DFT results

SrIrAl<sub>9</sub> [P6<sub>3</sub>/mmc] / r²SCAN / electric field gradient V<sub>zz</sub> at Ir -4.70 ×10²¹ V/m² / asymmetry parameter of the electric field gradient at Ir 0.00
CuCrF<sub>6</sub> [R-3], calculated at 300 K / r²SCAN+U / 50% quantile of the κ<sub>L</sub>-weighted phonon frequency distribution 91 cm^-1 / 90% quantile of the κ<sub>L</sub>-weighted phonon frequency distribution 200 cm^-1
NaBS<sub>2</sub>O<sub>8</sub> [P2/c], Cl incorporated on the O sublattice (Cl<sub>O</sub>), on the 4g position, fractional coordinates 0.16, 0.15, 0.99 / r²SCAN with HSE06 band edges (remark: further charges may be stable) / (+/−) charge transition level above the VBM 3.77 eV / (+/−) charge transition level below the CBM 4.48 eV
Cs<sub>2</sub>CoPu<sub>3</sub>O<sub>12</sub> [P-1] / r²SCAN+U / absolute value of the spin moment μ<sub>S</sub> at the Co site (SOC included) 2.84 μB / total spin magnetization with SOC 8.69 μB per formula unit
ZrTiO4 [P2/c], Nb on Zr's site, in the growth that favours it most / r²SCAN with HSE06 band edges (remark: further charges may be stable) / defect formation enthalpy with the Fermi energy at midgap -0.63 eV
Ba<sub>4</sub>Sb<sub>6</sub>O<sub>19</sub> [I23], H at an interstitial site (H<sub>i</sub>), at the chemical potential limit most favorable to the defect / r²SCAN with HSE06 band edges / energy of formation for net charge 0 with the electron chemical potential at the VBM 0.36 eV
Mn<sub>2</sub>AuC [R-3m] / r²SCAN + spin-orbit coupling / local orbital moment on Mn for spin quantisation along the c axis 0.015 μB / local orbital moment on C for spin quantisation along the c axis -0.001 μB / m<sub>orb</sub>(Mn) for M ∥ a -0.012 μB / m<sub>orb</sub>(C) for M ∥ a -0.002 μB
Ti<sub>2</sub>NbAuC [P4/mmm] / r²SCAN / electric field gradient V<sub>zz</sub> at Au 6.21 ×10²¹ V/m² / asymmetry parameter of the electric field gradient at Au 0.00 / Au quadrupolar coupling magnitude 82.2 MHz / highest ν<sub>NQR</sub>(Au) 41.1 MHz